Simulation summary

crystal	symmetry	method	volume [Å³ per atom]
InSc3N4	I4/mmm	PET-OMAD-S (machine-learned potential)	11.5